Computed values

Q: What does ωB97M-V//ωB97X-D3(BJ) give for the gas-phase dissociation nOctSH⁺ → CH2CH2CH2CH2CH2CH2SH⁺ (rearranged) + C2H5 (parent molecule: 1-octanethiol) (remark: not checked against measurements)?
A: The dissociation energy at 0 K is 0.39 eV.

Task: estimate the ωB97M-V//ωB97X-D3(BJ) result for O⁻ formation from gas-phase SeO2F2⁻ by neutral loss of SeOF2 (remark: not checked against measurements).
Answer: dissociation energy at 0 K 3.47 eV

Task: estimate the ωB97M-V//ωB97X-D3(BJ) result for the gas-phase dissociation WO2(OEt)2⁻ → WO2(OEt) + OEt⁻ (remark: not checked against measurements).
Answer: dissociation energy at 0 K 3.95 eV

Task: estimate the ωB97M-V//ωB97X-D3(BJ) result for the gas-phase dissociation Si(CH2tBu)(OMe)3⁺ → Si(CH2tBu)(OMe)2⁺ + OCH3 (remark: not checked against measurements).
Answer: dissociation energy at 0 K 1.92 eV

Task: estimate the ωB97M-V//ωB97X-D3(BJ) result for the dissociation of gas-phase NH2Br⁺ into NH2⁺ and Br (remark: not checked against measurements).
Answer: dissociation energy at 0 K 3.89 eV

Task: estimate the ωB97M-V//ωB97X-D3(BJ) result for the gas-phase dissociation HfMeCl⁺ → HfMe⁺ + Cl (remark: not checked against measurements; spin-contaminated).
Answer: dissociation energy at 0 K 4.56 eV

Task: estimate the ωB97M-V//ωB97X-D3(BJ) result for the gas-phase dissociation H2O2⁻ (rearranged) → HO2 + H⁻ (parent molecule: hydrogen peroxide) (remark: not checked against measurements).
Answer: dissociation energy at 0 K 3.95 eV

Task: estimate the ωB97M-V//ωB97X-D3(BJ) result for the gas-phase dissociation (COF)2⁺ → FCO⁺ + FCO (parent molecule: oxalyl fluoride) (remark: not checked against measurements).
Answer: dissociation energy at 0 K 0.99 eV

Q: What does ωB97M-V//ωB97X-D3(BJ) give for the dissociation of gas-phase CF3CO⁺ into CF2CO⁺ and F (parent molecule: trifluoroacetyl radical) (remark: not checked against measurements)?
A: The dissociation energy at 0 K is 4.58 eV.

Task: estimate the ωB97M-V//ωB97X-D3(BJ) result for the gas-phase dissociation SiMe⁻ → Si⁻ + CH3 (remark: not checked against measurements).
Answer: dissociation energy at 0 K 2.45 eV

Task: estimate the ωB97M-V//ωB97X-D3(BJ) result for the reaction MgHCl⁺(g) → MgCl(g) + H⁺(g) (remark: not checked against measurements).
Answer: dissociation energy at 0 K 6.04 eV

Q: What does ωB97M-V//ωB97X-D3(BJ) give for the dissociation of gas-phase CF3⁺ into CF2⁺ and F (remark: not checked against measurements)?
A: The dissociation energy at 0 K is 6.02 eV.

Task: estimate the ωB97M-V//ωB97X-D3(BJ) result for the gas-phase dissociation WO(NMe2)⁺ → WO + NMe2⁺ (remark: not checked against measurements; a ground state's spin is unsure; spin-contaminated; the ion is taken intact, though it has a lower isomer).
Answer: dissociation energy at 0 K 5.05 eV

Task: estimate the ωB97M-V//ωB97X-D3(BJ) result for the gas-phase dissociation SnMeCl⁺ → SnCl + CH3⁺ (remark: not checked against measurements).
Answer: dissociation energy at 0 K 3.56 eV

Task: estimate the ωB97M-V//ωB97X-D3(BJ) result for the gas-phase dissociation PHEt⁻ → PH + C2H5⁻ (remark: not checked against measurements).
Answer: dissociation energy at 0 K 4.03 eV

Q: What does ωB97M-V//ωB97X-D3(BJ) give for the dissociation of gas-phase RuHCl⁺ into RuCl⁺ and H (remark: not checked against measurements)?
A: The dissociation energy at 0 K is 2.07 eV.

Task: estimate the ωB97M-V//ωB97X-D3(BJ) result for the gas-phase dissociation AgCp⁻ → Ag⁻ + Cp (remark: not checked against measurements).
Answer: dissociation energy at 0 K 1.70 eV

Task: estimate the ωB97M-V//ωB97X-D3(BJ) result for the gas-phase dissociation AsHEt⁻ → AsEt + H⁻ (remark: not checked against measurements).
Answer: dissociation energy at 0 K 3.13 eV

Task: estimate the ωB97M-V//ωB97X-D3(BJ) result for the gas-phase dissociation AlCl2(OSiH3)⁺ → AlCl2 + SiH3O⁺ (rearranged) (remark: not checked against measurements).
Answer: dissociation energy at 0 K 1.14 eV

Task: estimate the ωB97M-V//ωB97X-D3(BJ) result for the dissociation of gas-phase ZrBr4⁺ into ZrBr3⁺ and Br (remark: not checked against measurements).
Answer: dissociation energy at 0 K 1.44 eV

Task: estimate the ωB97M-V//ωB97X-D3(BJ) result for the gas-phase dissociation ZrF3(NMe2)⁻ → ZrF3⁻ + NMe2 (remark: not checked against measurements).
Answer: dissociation energy at 0 K 3.07 eV

Task: estimate the ωB97M-V//ωB97X-D3(BJ) result for the gas-phase dissociation MoBr2(CO)⁺ → MoBr(CO) + Br⁺ (remark: not checked against measurements).
Answer: dissociation energy at 0 K 6.53 eV

Task: estimate the ωB97M-V//ωB97X-D3(BJ) result for the gas-phase dissociation dmamp⁻ → CH2NMe2⁻ + Me2CO (parent molecule: 1-dimethylamino-2-methyl-2-propoxyl radical) (remark: not checked against measurements).
Answer: dissociation energy at 0 K 1.97 eV

Task: estimate the ωB97M-V//ωB97X-D3(BJ) result for the gas-phase dissociation Me2NNH2⁺ → NMe2⁺ + NH2 (parent molecule: 1,1-dimethylhydrazine) (remark: not checked against measurements; a ground state's spin is unsure; the ion is taken intact, though it has a lower isomer).
Answer: dissociation energy at 0 K 4.24 eV

Q: What does ωB97M-V//ωB97X-D3(BJ) give for the gas-phase dissociation VMe2⁺ (rearranged) → VMe + CH3⁺ (remark: not checked against measurements)?
A: The dissociation energy at 0 K is 5.75 eV.

Q: What does ωB97M-V//ωB97X-D3(BJ) give for H⁺ formation from ZnH⁺ by Zn loss in the gas phase (remark: not checked against measurements)?
A: The dissociation energy at 0 K is 6.53 eV.

Q: What does ωB97M-V//ωB97X-D3(BJ) give for the gas-phase dissociation RhCp(CO)⁻ → RhCp⁻ + CO (remark: not checked against measurements)?
A: The dissociation energy at 0 K is 2.63 eV.

Task: estimate the ωB97M-V//ωB97X-D3(BJ) result for the reaction YI3⁺(g) → YI2(g) + I⁺(g) (remark: not checked against measurements; includes a large, rough spin-orbit shift).
Answer: dissociation energy at 0 K 5.10 eV

Q: What does ωB97M-V//ωB97X-D3(BJ) give for the gas-phase dissociation SiFCl3⁻ → SiFCl2⁻ + Cl (remark: not checked against measurements)?
A: The dissociation energy at 0 K is 2.52 eV.

Q: What does ωB97M-V//ωB97X-D3(BJ) give for the gas-phase dissociation MoH2Cl3⁺ (rearranged) → MoH2Cl2⁺ (rearranged) + Cl (remark: not checked against measurements; a ground state's spin is unsure)?
A: The dissociation energy at 0 K is 3.50 eV.

Q: What does ωB97M-V//ωB97X-D3(BJ) give for TaH2Cl2⁻(g) → TaHCl2⁻(g) + H(g) (remark: not checked against measurements; a ground state's spin is unsure)?
A: The dissociation energy at 0 K is 3.35 eV.

Task: estimate the ωB97M-V//ωB97X-D3(BJ) result for the gas-phase dissociation Nb(NMe2)2⁺ → Nb(NMe2)⁺ + NMe2 (remark: not checked against measurements).
Answer: dissociation energy at 0 K 3.84 eV